Calculated properties

Mn4Si7 (P-4c2), +1.6% strain along the [001] axis, no transverse cell relaxation / r2SCAN meta-GGA / energy relative to the unstrained cell: 3.682 meV/atom / uniaxial stress, positive in tension: 6.237 GPa
Rh3Co13 (Cmm2), +1% biaxial strain in the (010) plane / DFT (PBEsol) (remark: doubtful) / energy relative to the unstrained cell: 3.026 meV/atom
Ga2Al2BAs5 (R3m), -2.4% uniaxial strain along [0001] / DFT (PBEsol) / energy relative to the unstrained cell: 5.747 meV/atom / uniaxial stress, positive in tension: -3.625 GPa
ordered Si0.2Ge0.8 (R-3m), (11-20) biaxial strain, ε = -1% / DFT (PBEsol) / energy relative to the unstrained cell: 2.558 meV/atom / mean in-plane stress, positive in tension: -1.734 GPa
MnFe2CoNi (Fmm2), -1% uniaxial strain along [010] / PET-OMat-S (machine-learned potential) / energy relative to the unstrained cell: 0.323 meV/atom / uniaxial stress, positive in tension: -0.896 GPa
Ta4RhFe3 (P4/mmm), +0.75% shear strain between [100] and [001] / CHGNet 0.3.0 (machine-learned potential) / energy relative to the unstrained cell: 0.042 meV/atom / shear stress: 0.180 GPa
Cs2F5KOSn (I4mm), uniaxial strain ε = -2.4% along [110] / DFT (PBEsol) / energy relative to the unstrained cell: 2.507 meV/atom / uniaxial stress, positive in tension: -1.733 GPa
B2CrV (Amm2), (001) biaxial strain, ε = +0.75% / PET-OMAD-S (machine-learned potential) / energy relative to the unstrained cell: 1.797 meV/atom / mean in-plane stress, positive in tension: 4.448 GPa
CeNi2P2 (I4/mmm), (100) biaxial strain, ε = -1.6% / DFT (PBEsol) / energy relative to the unstrained cell: 7.051 meV/atom / mean in-plane stress, positive in tension: -5.190 GPa
Ge7Si (P-4m2), +2% uniaxial strain along [100] / DFT-LDA / energy relative to the unstrained cell: 3.359 meV/atom / uniaxial stress, positive in tension: 2.257 GPa
M-diniobium pentoxide, uniaxial strain ε = -1% along [110] / CHGNet 0.3.0 (machine-learned potential) / energy relative to the unstrained cell: 1.018 meV/atom / uniaxial stress, positive in tension: -2.117 GPa
ordered In0.75Ga0.25As0.5Sb0.5 (Amm2), (010) biaxial strain, ε = +2% / DFT (PBEsol) / energy relative to the unstrained cell: 6.765 meV/atom / mean in-plane stress, positive in tension: 1.789 GPa
wolframite indium orthoniobate, (001) biaxial strain, ε = +2% / PET-MAD-S 1.6 (machine-learned potential) / energy relative to the unstrained cell: 7.756 meV/atom / mean in-plane stress, positive in tension: 5.017 GPa
GePb2SSn2Te4 (Imm2), (001) biaxial strain, ε = +1% / SevenNet-l3i5 (machine-learned potential) / energy relative to the unstrained cell: 1.862 meV/atom / mean in-plane stress, positive in tension: 0.901 GPa
C4H9NO2Se (P-1), -0.5% uniaxial strain along [010] / r2SCAN+D3(BJ) / energy relative to the unstrained cell: 0.029 meV/atom / uniaxial stress, positive in tension: -0.234 GPa
CoIn8 (P-62m), (0001) plane strained biaxially by +1.5%, remaining dimensions unchanged / r2SCAN meta-GGA (remark: doubtful) / energy relative to the unstrained cell: 3.676 meV/atom
Ni2Sc2Zn (Immm), (010) biaxial strain, ε = -0.75% / PET-OMAD-S (machine-learned potential) / energy relative to the unstrained cell: 0.916 meV/atom / mean in-plane stress, positive in tension: -1.281 GPa
ordered GaP0.5As0.5 (Cm), (010) biaxial strain, ε = +1% / r2SCAN meta-GGA / energy relative to the unstrained cell: 2.361 meV/atom / mean in-plane stress, positive in tension: 1.740 GPa
arsenious sulfide (As2S3) (P-1), uniaxial strain ε = +1% along [010] / PET-MAD-S 1.6+D3(BJ) (machine-learned potential) / energy relative to the unstrained cell: 0.204 meV/atom / uniaxial stress, positive in tension: 0.201 GPa
AuPd2Pt (P4/mmm), (001) biaxial strain, ε = +1% / PET-OMat-S (machine-learned potential) / energy relative to the unstrained cell: 0.937 meV/atom / mean in-plane stress, positive in tension: 0.924 GPa
Co4Cu3Fe (Pmmm), (100) biaxial strain, ε = +2% / PET-OMat-S (machine-learned potential) / energy relative to the unstrained cell: 3.919 meV/atom / mean in-plane stress, positive in tension: 2.465 GPa
ordered SrAgP0.5Sb0.5 (P-6m2), (10-10) biaxial strain, ε = +1.5% / PET-OMAD-S (machine-learned potential) / energy relative to the unstrained cell: 3.332 meV/atom / mean in-plane stress, positive in tension: 1.389 GPa
C3H5N9 (P-1), +1.5% biaxial strain in the (001) plane / rVV10 / energy relative to the unstrained cell: 0.609 meV/atom / mean in-plane stress, positive in tension: 0.643 GPa
C3Ge4Si5 (P3m1), (0001) plane strained biaxially by +1.6%, remaining dimensions unchanged / MACE-MPA-0 (machine-learned potential) / energy relative to the unstrained cell: 4.829 meV/atom / mean in-plane stress, positive in tension: 2.934 GPa
Mg3MoN4 (Pmn21), (010) biaxial strain, ε = -0.75% / r2SCAN meta-GGA / energy relative to the unstrained cell: 1.038 meV/atom / mean in-plane stress, positive in tension: -1.515 GPa
Ga3Hf2 (Cmcm), uniaxial strain ε = +0.75% along [010] / DFT (PBEsol) (remark: doubtful) / energy relative to the unstrained cell: 0.473 meV/atom
AgAs2La2O (C2/m), uniaxial strain ε = +0.8% along [001] / r2SCAN meta-GGA / energy relative to the unstrained cell: 0.133 meV/atom / uniaxial stress, positive in tension: 0.292 GPa
ZrTiSnS6 (R3), +2% biaxial strain in the (0001) plane / DFT-LDA / energy relative to the unstrained cell: 6.970 meV/atom / mean in-plane stress, positive in tension: 2.905 GPa
GeSi5 (P3m1), uniaxial strain ε = -1.2% along [11-20] / r2SCAN meta-GGA / energy relative to the unstrained cell: 1.704 meV/atom / uniaxial stress, positive in tension: -2.199 GPa
MnAlB (C2/m), +2.4% biaxial strain in the (001) plane / r2SCAN meta-GGA / energy relative to the unstrained cell: 13.07 meV/atom / mean in-plane stress, positive in tension: 8.114 GPa
CoV5 (Cmmm), (001) biaxial strain, ε = +0.75% / PET-OMat-S (machine-learned potential) / energy relative to the unstrained cell: 0.924 meV/atom / mean in-plane stress, positive in tension: 1.527 GPa
GaAl3N2P2 (P3m1), +0.75% biaxial strain in the (11-20) plane / OFR2 / energy relative to the unstrained cell: 1.521 meV/atom / mean in-plane stress, positive in tension: 1.627 GPa